When Li2ScNbRh4 in R-3m is calculated with PBEsol (remark: doubtful: it includes the strain energy of another functional's geometry), the heat of formation is -0.50 eV per atom.
We ran PBE on InP3O9 in Cc (+1.6% biaxial strain in the (001) plane, other dimensions held) (remark: doubtful) and found that its mh* (harmonic average over directions) is 7.071 m0.
When hexagonal CdS (+2% uniaxial strain along [11-20], other dimensions held) is calculated with PW91, the computed VBM–CBM gap is 1.13 eV. Experiment gives unstrained CdS (P63mc) a band gap of 2.4 eV (bulk).
We ran HSE06@PBE on Ga4TeSe2S in P3m1 (P3m1 order with 12% unlike pairs) and found that its computed VBM–CBM gap is 1.01 eV.